Computed values

With r2SCAN, we obtain for K2(HCO3)F·H2O (P21/m) a number of electrons in occupied 3p states per K atom of 6.0, a K 3p-band center vs. VBM (occupied states) of -11.09 eV, a number of electrons in occupied 1s states per H atom of 0.4, a H 1s-band center vs. VBM (occupied states) of -6.69 eV, a number of electrons in occupied 2p states per C atom of 1.5 and a C 2p-band center vs. VBM (occupied states) of -5.47 eV.
With r2SCAN, we obtain for Ga2Pt8Nb (C2/m) a number of electrons in occupied 4p states per Ga atom of 2.3 and a mean energy of the filled gallium 4p states measured from the Fermi level of -4.66 eV.
Calculations on FeHfS3O12 (Cc) with r2SCAN+U yield a number of electrons in occupied 3d states per Fe atom of 6.1, a Fe 3d-band center vs. VBM (occupied states) of -3.29 eV, a number of electrons in occupied 5d states per Hf atom of 1.6, a Hf 5d-band center vs. VBM (occupied states) of -6.67 eV, a number of electrons in occupied 3p states per S atom of 1.2 and a S 3p-band center vs. VBM (occupied states) of -8.43 eV.
Calculations on Hf2GeSb3 (P-4m2) with r2SCAN yield a number of electrons in occupied 5d states per Hf atom of 3.2, a mean energy of the filled hafnium 5d states measured from the Fermi level of -2.60 eV, a number of electrons in occupied 4s states per Ge atom of 1.5, a mean energy of the filled germanium 4s states measured from the Fermi level of -8.71 eV, a number of electrons in occupied 4p states per Ge atom of 2.8 and a mean energy of the filled germanium 4p states measured from the Fermi level of -3.75 eV.
With r2SCAN, we obtain for Ga3CuCe (I4mm) a number of electrons in occupied 5d states per Ce atom of 2.3, a mean energy of the filled cerium 5d states measured from the Fermi level of -2.46 eV, a number of electrons in occupied 4f states per Ce atom of 1.1, a mean energy of the filled cerium 4f states measured from the Fermi level of -0.35 eV, a number of electrons in occupied 3d states per Cu atom of 9.6 and a mean energy of the filled copper 3d states measured from the Fermi level of -3.60 eV.
Calculations on BiCdCs2H (P21/m) with r2SCAN+rVV10 yield a number of electrons in occupied 5p states per Cs atom of 6.0, a Cs 5p-band center vs. VBM (occupied states) of -9.39 eV, a number of electrons in occupied 4d states per Cd atom of 10, a Cd 4d-band center vs. VBM (occupied states) of -8.54 eV, a number of electrons in occupied 6s states per Bi atom of 1.8 and a Bi 6s-band center vs. VBM (occupied states) of -9.61 eV.
Calculations on Hf3NiPt2GaAl2 (Amm2) with r2SCAN yield a number of electrons in occupied 4s states per Ga atom of 1.1, a mean energy of the filled gallium 4s states measured from the Fermi level of -7.24 eV, a number of electrons in occupied 4p states per Ga atom of 2.5, a mean energy of the filled gallium 4p states measured from the Fermi level of -3.44 eV, a number of electrons in occupied 3p states per Al atom of 2.4 and a mean energy of the filled aluminum 3p states measured from the Fermi level of -3.49 eV.
With r2SCAN, we obtain for GaLiFr2F6 (P-3m1) a number of electrons in occupied 4s states per Ga atom of 0.4, a Ga 4s-band center vs. VBM (occupied states) of -4.39 eV, a number of electrons in occupied 4p states per Ga atom of 0.6, a Ga 4p-band center vs. VBM (occupied states) of -2.57 eV, a number of electrons in occupied 2p states per F atom of 5.7 and a F 2p-band center vs. VBM (occupied states) of -0.98 eV.
Calculations on VOCl3 (Pnma) with r2SCAN+rVV10 yield a number of electrons in occupied 3d states per V atom of 3.2, a V 3d-band center vs. VBM (occupied states) of -2.62 eV, a number of electrons in occupied 2p states per O atom of 4.4, an O 2p-band center vs. VBM (occupied states) of -2.36 eV, a number of electrons in occupied 3p states per Cl atom of 5.3 and a Cl 3p-band center vs. VBM (occupied states) of -1.46 eV.
Calculations on LaNi2Ga2 (Fddd) with r2SCAN yield a number of electrons in occupied 5d states per La atom of 2.2, a mean energy of the filled lanthanum 5d states measured from the Fermi level of -2.62 eV, a number of electrons in occupied 4f states per La atom of 0.2, a mean energy of the filled lanthanum 4f states measured from the Fermi level of -1.83 eV, a number of electrons in occupied 3d states per Ni atom of 8.9 and a mean energy of the filled nickel 3d states measured from the Fermi level of -1.96 eV.
Calculations on Sc4FeGe8 (Pmm2) with r2SCAN yield a number of electrons in occupied 4p states per Ge atom of 2.8 and a mean energy of the filled germanium 4p states measured from the Fermi level of -3.32 eV.
With r2SCAN, we obtain for GaZn3La (I4mm) a number of electrons in occupied 5d states per La atom of 2.6, a mean energy of the filled lanthanum 5d states measured from the Fermi level of -1.97 eV, a number of electrons in occupied 4f states per La atom of 0.2, a mean energy of the filled lanthanum 4f states measured from the Fermi level of -1.47 eV, a number of electrons in occupied 3d states per Zn atom of 9.9 and a mean energy of the filled zinc 3d states measured from the Fermi level of -7.31 eV.